Computed values

compound	case	functional	remark	result
bare Rh(111)	C atom (bonded to 3 H and N; one of 6 alike) of intact adsorbed ZrCp(NMe2)3, coverage 1.01 per nm²	r2SCAN+rVV10	-	length of the shortest carbon–hydrogen bond 1.09 Å; longest C-H bond distance 1.11 Å; bond length d(C-N) 1.46 Å; Δz above the uppermost heavy atom of the adsorbate-free surface 2.7 Å
OH-terminated α-cristobalite SiO2(101) bearing 4.9 single Si–OH groups per square nanometer	C atom (in C6H20HfN3O3Sn; bonded to 3 H and N; one of 6 alike) of the adsorbed product of the step Hf-O-H* + Sn(NMe2)4 → Hf-O-Sn(NMe2)3* + HNMe2 (earlier: HfCl4 binds at O-H and loses Cl as HCl, then H2O replaces the grafted group's Cl with OH, releasing HCl (three times)), at a coverage of 0.61/nm²	r2SCAN+rVV10	the product may have lower forms	length of the shortest carbon–hydrogen bond 1.09 Å; longest C-H bond distance 1.10 Å; bond length d(C-N) 1.45 Å; Δz above the uppermost heavy atom of the adsorbate-free surface 4.2 Å
adsorbate-free Cu (111) facet	C atom (bonded to 3 H and C) of intact adsorbed BuOH, at a coverage of 1.14/nm²	r2SCAN+rVV10	-	length of the shortest carbon–hydrogen bond 1.09 Å; longest C-H bond distance 1.10 Å; r(C-C) 1.52 Å; Δz above the uppermost heavy atom of the adsorbate-free surface 3.5 Å
Mo(110) with half a monolayer of O adsorbed at three-fold hollows in a (2×1) pattern	C atom (bonded to 3 H and C) of intact adsorbed BuNH2, at a coverage of 0.89/nm²	r2SCAN+rVV10	-	length of the shortest carbon–hydrogen bond 1.09 Å; longest C-H bond distance 1.10 Å; r(C-C) 1.52 Å; Δz above the uppermost heavy atom of the adsorbate-free surface 2.8 Å
adsorbate-free Ru (0001) facet	C atom (in C2H6N; bonded to 3 H and N; one of 2 alike) of the adsorbed product of the step SiMe3(NMe2) → SiMe3* + NMe2*, at a coverage of 0.99/nm²	r2SCAN+rVV10	the product may have lower forms	length of the shortest carbon–hydrogen bond 1.10 Å; longest C-H bond distance 1.11 Å; bond length d(C-N) 1.46 Å; Δz above the uppermost heavy atom of the adsorbate-free surface 2.7 Å
Al2O3(0001) (α phase, clean surface)	C atom (bonded to 3 H and Ga; C-Ga 1.98 Å) of intact adsorbed GaMe3, at a coverage of 0.73/nm²	r2SCAN+rVV10	at best metastable, as a reacted form is lower	length of the shortest carbon–hydrogen bond 1.09 Å; longest C-H bond distance 1.10 Å; Δz above the uppermost heavy atom of the adsorbate-free surface 2.5 Å
hydroxylated monoclinic HfO2(-111), with 2.3 terminal OH and 2.3 bridging OH per nm²	C atom (bonded to 2 H, O and C) of intact adsorbed SiMe3(OEt), coverage 0.76 per nm²	r2SCAN+rVV10	-	length of the shortest carbon–hydrogen bond 1.08 Å; longest C-H bond distance 1.09 Å; bond length d(C-O) 1.47 Å; r(C-C) 1.51 Å; Δz above the uppermost heavy atom of the adsorbate-free surface 1.3 Å
bare amorphous InGaZnO4	C atom (bonded to 3 H and Ga; C-Ga 2.01 Å) of intact adsorbed GaMe3, coverage 0.86 per nm²	r2SCAN+rVV10	one small patch, and a learned potential made the glass; at best metastable, as a reacted form is lower	length of the shortest carbon–hydrogen bond 1.09 Å; longest C-H bond distance 1.10 Å; Δz above the uppermost heavy atom of the adsorbate-free surface 1.3 Å
bare TiN(100)	C atom (bonded to 2 H and 2 C; 2.9 Å above the adsorbate-free surface's top heavy atom) of intact adsorbed butanal, coverage 0.86 per nm²	r2SCAN+rVV10	-	length of the shortest carbon–hydrogen bond 1.09 Å; longest C-H bond distance 1.11 Å; C-C bond length (min) 1.52 Å; maximum C–C bond length 1.53 Å
Si3N4(0001) (β phase, NH2: 6.0 nm⁻², NH: 6.0 nm⁻²)	C atom (in C4H14HfN3; bonded to 3 H and N; one of 4 alike) of the adsorbed product of the step N-Hf(NMe2)3* + NH3 → N-Hf(NH2)(NMe2)2* + HNMe2 (earlier: Hf(NMe2)4 binds at N-H and loses NMe2 as HNMe2), at a coverage of 0.67/nm²	r2SCAN+rVV10	the product may have lower forms	length of the shortest carbon–hydrogen bond 1.09 Å; longest C-H bond distance 1.10 Å; bond length d(C-N) 1.45 Å; Δz above the uppermost heavy atom of the adsorbate-free surface 4.4 Å
hydroxylated wurtzite ZnO(0001) (5.6 bridging OH/nm²)	C atom (in C2H5O; bonded to 2 H, O and C) of reacted EtOH (split into C2H5O (on Zn) and H (on O)), at a coverage of 0.92/nm²	r2SCAN+rVV10	the slab has an unscreened polarization field; other products may be lower	length of the shortest carbon–hydrogen bond 1.10 Å; longest C-H bond distance 1.11 Å; bond length d(C-O) 1.40 Å; r(C-C) 1.52 Å; Δz above the uppermost heavy atom of the adsorbate-free surface 1.5 Å
gaseous N,N-dimethylpropylamine (NMe2Pr)	C atom (bonded to 2 H, N and C), single molecule in vacuum	r2SCAN+rVV10	-	length of the shortest carbon–hydrogen bond 1.09 Å; longest C-H bond distance 1.11 Å; bond length d(C-N) 1.46 Å; r(C-C) 1.52 Å
hydroxylated monoclinic ZrO2(-111), with 4.5 bridging OH per nm²	C atom (bonded to 3 H and N; one of 2 alike) of intact adsorbed SiMe3(NMe2), coverage 0.75 per nm²	r2SCAN+rVV10	a bond of the surface opens	length of the shortest carbon–hydrogen bond 1.09 Å; longest C-H bond distance 1.10 Å; bond length d(C-N) 1.48 Å; Δz above the uppermost heavy atom of the adsorbate-free surface 1.4 Å
bare C54-TiSi2(001)	C atom (in C4H10Ga; bonded to 2 H, C and Ga) of reacted GaEt3 (split into C4H10Ga (on Si and Ti) and C2H5 (on Si and Ti)), coverage 0.64 per nm²	r2SCAN+rVV10	the thin slab distorts; the surface is metastable, as it has a lower form; other products may be lower	length of the shortest carbon–hydrogen bond 1.09 Å; longest C-H bond distance 1.11 Å; r(C-C) 1.53 Å; bond length d(C-Ga) 2.02 Å; Δz above the uppermost heavy atom of the adsorbate-free surface 2.8 Å
bare (110) face of RuAl	C atom (bonded to 2 H and 2 C; one of 2 alike) of intact adsorbed (benzene)(1,3-cyclohexadiene)ruthenium, at a coverage of 1.00/nm²	r2SCAN+rVV10	partly dissociated, with a bond stretched by over 18%; at best metastable, as a reacted form is lower	length of the shortest carbon–hydrogen bond 1.09 Å; longest C-H bond distance 1.10 Å; C-C bond length (min) 1.51 Å; maximum C–C bond length 1.54 Å; Δz above the uppermost heavy atom of the adsorbate-free surface 4.7 Å
adsorbate-free Co (0001) facet	C atom (in C3H9Si; bonded to 3 H and Si; one of 3 alike) of reacted SiHMe3 (split into C3H9Si (on Co) and H (on Co)), at a coverage of 1.19/nm²	r2SCAN+rVV10	other products may be lower	length of the shortest carbon–hydrogen bond 1.09 Å; longest C-H bond distance 1.10 Å; bond length d(C-Si) 1.90 Å; Δz above the uppermost heavy atom of the adsorbate-free surface 3.0 Å